{"formula": "monoclinic ZrO2", "case": "substitutional Cu impurity at the Zr site, net spin 0 μB at charge -1 and 1 μB at charge -2", "xc": "DFT-r2SCAN", "remark": "the spin is unsure; this method missed its lab check", "E(-/2-) - E_VBM [eV]": 1.23, "E_CBM - E(-/2-) [eV]": 2.92}